Computed values

Ni on the Al site at the Σ3 (111)[1-10] symmetric tilt grain boundary of CsCl-type RuAl, 3.24 solute atoms per nm² by r2SCAN + Landauer transport (remark: this method missed its lab check on pure metals' clean boundaries; may not be converged) → solute-induced increase in specific grain boundary resistance 0.5 fΩ m², ASR (area-specific resistance) 2.00 fΩ m², mean electron reflection probability 73.5 %, ballistic Landauer conductance per unit area 0.3671 ×10¹⁵ S/m²
Mn substituting for Ni at the Σ7 (321)[-111] symmetric tilt grain boundary in CsCl-type NiAl, 3.26 solute atoms per nm² by LDA + Landauer transport (remark: the same calculation in r2SCAN missed its lab check on pure metals' clean boundaries; the functionals differ widely on the added resistance; what a magnetic solute adds depends strongly on the functional; may not be converged) → solute-induced increase in specific grain boundary resistance 0.129 fΩ m², ASR (area-specific resistance) 0.823 fΩ m², mean electron reflection probability 46.4 %, ballistic Landauer conductance per unit area 0.5636 ×10¹⁵ S/m²
Ag at the Σ7 (321)[-111] symmetric tilt grain boundary in fcc Rh, substituting for Rh, 3.7 solute atoms per nm² by PBEsol + Landauer transport (remark: the same calculation in r2SCAN missed its lab check on pure metals' clean boundaries; the solute changed the boundary's structure; may not be converged) → solute-induced increase in specific grain boundary resistance -0.004 fΩ m², ASR (area-specific resistance) 0.503 fΩ m², mean electron reflection probability 53.5 %, ballistic Landauer conductance per unit area 1.065 ×10¹⁵ S/m²
Mn substituting for Ti at the (131) twin boundary in C54 TiSi2, 1.37 solute atoms per nm², with a the shortest axis and c the longest by r2SCAN + Landauer transport (remark: this method missed its lab check on pure metals' clean boundaries; what a magnetic solute adds depends strongly on the functional; the functionals differ on the solute's moment; may not be converged) → solute-induced increase in specific grain boundary resistance -0.060 fΩ m², ASR (area-specific resistance) 1.89 fΩ m², mean electron reflection probability 54.1 %, ballistic Landauer conductance per unit area 0.2866 ×10¹⁵ S/m²
Ti in the Cu (fcc) Σ27 (115)[1-10] symmetric tilt grain boundary, substituting for Cu, 1.0 solute atoms per nm² by LAK + Landauer transport (remark: the same calculation in r2SCAN missed its lab check on pure metals' clean boundaries; may depend on the cell's size; may not be converged; the boundary changed form in its last relaxation) → solute-induced increase in specific grain boundary resistance 0.158 fΩ m², ASR (area-specific resistance) 0.282 fΩ m², mean electron reflection probability 24.1 %, ballistic Landauer conductance per unit area 0.8543 ×10¹⁵ S/m²
H at the Σ3 (112)[1-10] coherent twin boundary in bcc W, interstitial, 2.71 solute atoms per nm² by LAK + Landauer transport (remark: the same calculation in r2SCAN missed its lab check on pure metals' clean boundaries; may not be converged) → solute-induced increase in specific grain boundary resistance -0.020 fΩ m², ASR (area-specific resistance) 1.08 fΩ m², mean electron reflection probability 44.2 %, ballistic Landauer conductance per unit area 0.4080 ×10¹⁵ S/m²
Ni at the (11-21)[1-100] symmetric tilt grain boundary in hcp Ru, substituting for Ru, 4.77 solute atoms per nm² by PBEsol + Landauer transport (remark: the same calculation in r2SCAN missed its lab check on pure metals' clean boundaries; may not be converged) → solute-induced increase in specific grain boundary resistance 0.046 fΩ m², ASR (area-specific resistance) 0.443 fΩ m², mean electron reflection probability 41.0 %, ballistic Landauer conductance per unit area 0.9236 ×10¹⁵ S/m²
H-doped Σ5 (001) twist grain boundary of fcc Ir, interstitial, 1.35 solute atoms per nm² by PBEsol with spin–orbit coupling + Landauer transport (remark: the same calculation in r2SCAN missed its lab check on pure metals' clean boundaries; may not be converged) → solute-induced increase in specific grain boundary resistance 0.012 fΩ m², ASR (area-specific resistance) 0.624 fΩ m², mean electron reflection probability 54.5 %, ballistic Landauer conductance per unit area 0.8739 ×10¹⁵ S/m²
Ni substituting for Al at the (211) twin boundary of θ-CuAl2, 1.36 solute atoms per nm² by LAK + Landauer transport (remark: the same calculation in r2SCAN missed its lab check on pure metals' clean boundaries; may include another fault beside the boundary; may not be converged) → solute-induced increase in specific grain boundary resistance 0.044 fΩ m², ASR (area-specific resistance) 0.992 fΩ m², mean electron reflection probability 48.0 %, ballistic Landauer conductance per unit area 0.4845 ×10¹⁵ S/m²
Ni solute at a symmetric Σ11 (332)/[1-10] tilt boundary in BCC Mo, substituting for Mo, 1.07 solute atoms per nm² by r2SCAN + Landauer transport (remark: this method missed its lab check on pure metals' clean boundaries; may not be converged) → solute-induced increase in specific grain boundary resistance -0.077 fΩ m², ASR (area-specific resistance) 0.837 fΩ m², mean electron reflection probability 50.2 %, ballistic Landauer conductance per unit area 0.5995 ×10¹⁵ S/m²
C substituting for Si at the (111) twin boundary in MnP-type NiSi, 0.88 solute atoms per nm² by LAK + Landauer transport (remark: the same calculation in r2SCAN missed its lab check on pure metals' clean boundaries; may not be converged) → solute-induced increase in specific grain boundary resistance 0.020 fΩ m², ASR (area-specific resistance) 1.65 fΩ m², mean electron reflection probability 50.1 %, ballistic Landauer conductance per unit area 0.3033 ×10¹⁵ S/m²
Σ5 (310) symmetric tilt grain boundary about the [001] axis in L12 Al3Sc, with W substituting for Al, 1.89 solute atoms per nm² by PBEsol + Landauer transport (remark: the same calculation in r2SCAN missed its lab check on pure metals' clean boundaries; may not be converged) → solute-induced increase in specific grain boundary resistance -0.040 fΩ m², ASR (area-specific resistance) 1.72 fΩ m², mean electron reflection probability 50.0 %, ballistic Landauer conductance per unit area 0.2907 ×10¹⁵ S/m²